Calculated properties

* La₄Ge₃S₁₂ (No. 161): r²SCAN+SOC valence-band spin splitting Δ_v 0.00 meV, conduction-electron spin splitting 2 meV
* C5H13N3O3 (P-1): r²SCAN+SOC valence-band spin splitting Δ_v 0.00 meV, valence-band spin-splitting strength α_v 0.00 eV Å, conduction-electron spin splitting 0.00 meV, conduction-band spin-splitting constant α 0.00 eV Å
* C₁₄H₁₂ClNO₃S (No. 2): r²SCAN+SOC valence-band spin splitting Δ_v 0.00 meV, valence-band spin-splitting strength α_v 0.00 eV Å, conduction-electron spin splitting 0.00 meV, conduction-band spin-splitting constant α 0.00 eV Å
* TlCl₃ (No. 12): r²SCAN+SOC valence-band spin splitting Δ_v 0.00 meV, valence-band spin-splitting strength α_v 0.00 eV Å, conduction-electron spin splitting 0.00 meV, conduction-band spin-splitting constant α 0.00 eV Å
* Rb₂TlGaF₆ (No. 225): r²SCAN+SOC valence-band spin splitting Δ_v 0.00 meV, valence-band spin-splitting strength α_v 0.00 eV Å, conduction-electron spin splitting 0.00 meV, conduction-band spin-splitting constant α 0.00 eV Å
* C₆H₄Ag₂N₂O₅ (No. 14): r²SCAN+SOC valence-band spin splitting Δ_v 0.00 meV, valence-band spin-splitting strength α_v 0.00 eV Å, conduction-electron spin splitting 0.00 meV, conduction-band spin-splitting constant α 0.00 eV Å
* wurtzite LaN (No. 186): r²SCAN+SOC valence-band spin splitting Δ_v 8 meV, conduction-electron spin splitting 0.00 meV
* Na₄SrBr₆ (No. 63): r²SCAN+SOC valence-band spin splitting Δ_v 0.00 meV, valence-band spin-splitting strength α_v 0.00 eV Å, conduction-electron spin splitting 0.00 meV, conduction-band spin-splitting constant α 0.00 eV Å
* In₂ClF (No. 11): r²SCAN+SOC valence-band spin splitting Δ_v 0.00 meV, valence-band spin-splitting strength α_v 0.00 eV Å, conduction-electron spin splitting 0.00 meV, conduction-band spin-splitting constant α 0.00 eV Å
* Rb₂Ag₂GeSe₄ (No. 70): r²SCAN+SOC valence-band spin splitting Δ_v 0.00 meV, valence-band spin-splitting strength α_v 0.00 eV Å, conduction-electron spin splitting 0.00 meV, conduction-band spin-splitting constant α 0.00 eV Å
* Bi₃SBr₇ (No. 156): r²SCAN+SOC valence-band spin splitting Δ_v 35 meV, conduction-electron spin splitting 32 meV, conduction-band spin-splitting constant α 0.51 eV Å
* Pb4Zr3TiO12 (P1): r²SCAN+SOC valence-band spin splitting Δ_v 10 meV, valence-band spin-splitting strength α_v 0.31 eV Å, conduction-electron spin splitting 14 meV, conduction-band spin-splitting constant α 0.31 eV Å
* KNa₄BiO₅ (No. 12): r²SCAN+SOC valence-band spin splitting Δ_v 0.00 meV, valence-band spin-splitting strength α_v 0.00 eV Å, conduction-electron spin splitting 0.00 meV, conduction-band spin-splitting constant α 0.00 eV Å
* Ba₂HfOS₃ (No. 71): r²SCAN+SOC valence-band spin splitting Δ_v 0.00 meV, valence-band spin-splitting strength α_v 0.00 eV Å, conduction-electron spin splitting 0.00 meV, conduction-band spin-splitting constant α 0.00 eV Å
* LiTlSnS₂ (No. 12): r²SCAN+SOC valence-band spin splitting Δ_v 0.00 meV, valence-band spin-splitting strength α_v 0.00 eV Å, conduction-electron spin splitting 0.00 meV, conduction-band spin-splitting constant α 0.00 eV Å
* Sr₃PbTe₄ (No. 47): r²SCAN+SOC valence-band spin splitting Δ_v 0.00 meV, valence-band spin-splitting strength α_v 0.00 eV Å, conduction-electron spin splitting 0.00 meV, conduction-band spin-splitting constant α 0.00 eV Å
* C₄H₉N₄Sb (No. 2): r²SCAN+SOC valence-band spin splitting Δ_v 0.00 meV, valence-band spin-splitting strength α_v 0.00 eV Å, conduction-electron spin splitting 0.00 meV, conduction-band spin-splitting constant α 0.00 eV Å
* C₁₂H₁₂B₂N₄ (No. 14): r²SCAN+SOC valence-band spin splitting Δ_v 0.00 meV, valence-band spin-splitting strength α_v 0.00 eV Å, conduction-electron spin splitting 0.00 meV, conduction-band spin-splitting constant α 0.00 eV Å
* Sr₂MgMoO₆ (No. 12): r²SCAN+SOC valence-band spin splitting Δ_v 0.00 meV, valence-band spin-splitting strength α_v 0.00 eV Å, conduction-electron spin splitting 0.00 meV, conduction-band spin-splitting constant α 0.00 eV Å
* C₇H₆BFO₂ (No. 2): r²SCAN+SOC valence-band spin splitting Δ_v 0.00 meV, valence-band spin-splitting strength α_v 0.00 eV Å, conduction-electron spin splitting 0.00 meV, conduction-band spin-splitting constant α 0.00 eV Å
* Ba₂SrO₃ (No. 71): r²SCAN+SOC valence-band spin splitting Δ_v 0.00 meV, valence-band spin-splitting strength α_v 0.00 eV Å, conduction-electron spin splitting 0.00 meV, conduction-band spin-splitting constant α 0.00 eV Å
* Ca₃Ta₄O₁₂F₂ (No. 166): r²SCAN+SOC valence-band spin splitting Δ_v 0.00 meV, valence-band spin-splitting strength α_v 0.00 eV Å, conduction-electron spin splitting 0.00 meV, conduction-band spin-splitting constant α 0.00 eV Å
* Pb4O2SCl2 (C2/m): r²SCAN+SOC valence-band spin splitting Δ_v 0.00 meV, valence-band spin-splitting strength α_v 0.00 eV Å, conduction-electron spin splitting 0.00 meV, conduction-band spin-splitting constant α 0.00 eV Å
* CsIn(CO₃)₂ (No. 148): r²SCAN+SOC valence-band spin splitting Δ_v 0.00 meV, valence-band spin-splitting strength α_v 0.00 eV Å, conduction-electron spin splitting 0.00 meV, conduction-band spin-splitting constant α 0.00 eV Å
* NaBaScSi₂O₇ (No. 11): r²SCAN+SOC valence-band spin splitting Δ_v 0.00 meV, valence-band spin-splitting strength α_v 0.00 eV Å, conduction-electron spin splitting 0.00 meV, conduction-band spin-splitting constant α 0.00 eV Å
* InGa₂AlS₆ (No. 15): r²SCAN+SOC valence-band spin splitting Δ_v 0.00 meV, valence-band spin-splitting strength α_v 0.00 eV Å, conduction-electron spin splitting 0.00 meV, conduction-band spin-splitting constant α 0.00 eV Å
* Rb₂TiSb₂ (No. 72): r²SCAN+SOC valence-band spin splitting Δ_v 0.00 meV, valence-band spin-splitting strength α_v 0.00 eV Å, conduction-electron spin splitting 0.00 meV, conduction-band spin-splitting constant α 0.00 eV Å
* CaGa₂As₂ (No. 10): r²SCAN+SOC valence-band spin splitting Δ_v 0.00 meV, valence-band spin-splitting strength α_v 0.00 eV Å, conduction-electron spin splitting 0.00 meV, conduction-band spin-splitting constant α 0.00 eV Å
* Ca₃SiO₄Br₂ (No. 2): r²SCAN+SOC valence-band spin splitting Δ_v 0.00 meV, valence-band spin-splitting strength α_v 0.00 eV Å, conduction-electron spin splitting 0.00 meV, conduction-band spin-splitting constant α 0.00 eV Å
* Na2B2Se7 (C2/c): r²SCAN+SOC valence-band spin splitting Δ_v 0.00 meV, valence-band spin-splitting strength α_v 0.00 eV Å, conduction-electron spin splitting 0.00 meV, conduction-band spin-splitting constant α 0.00 eV Å
* Mg2(OH)3Cl (Pnma): r²SCAN+SOC valence-band spin splitting Δ_v 0.00 meV, valence-band spin-splitting strength α_v 0.00 eV Å, conduction-electron spin splitting 0.00 meV, conduction-band spin-splitting constant α 0.00 eV Å
* BiAsN (No. 8): r²SCAN+SOC valence-band spin splitting Δ_v 79 meV, conduction-electron spin splitting 110 meV